Simulation summary

[PBE0] Sc₂CrN₃ in C2/m (remark: doubtful: the cell isn't fully relaxed): highest spin magnetic moment among all atomic sites = 2.665 μB
[r2SCAN meta-GGA] CaPbF6 in R-3: lowest zone-center optical phonon frequency (negative if imaginary) = 91.05 cm⁻¹
[AM05] MgPb₂S₃ in Immm: ΔHf = -0.81 eV per atom
[GW (G0W0@r2SCAN)] Mg₂GeSiN₄ in I4̄: calculated minimum direct band gap = 5.181 eV